Simulation summary

When a (110) thin film of SiO₂ (silicon(IV) oxide) (ca. 12 Å thick, outermost oxygen exchanged for selenium) is calculated with GGA-PBE, the work function φ is 3.31 eV.
We ran r²SCAN on the CdRh₂La₂(1 0 0) surface [P4/mbm] (film thickness 11.4 Å) and found that its work function φ is 2.54 eV.
We ran GGA-PBEsol on a (101̄0) thin film of ordered Ga₀.₅Al₀.₅ (~8 Å thick ({211} of the parent cubic lattice), outermost Al replaced by Zn) and found that its work function φ is 4.18 eV.
When the MoNbCN(112̄0) surface [P6₃mc] (film thickness 5.9 Å) is calculated with GGA-PBE, the work function φ is 3.79 eV.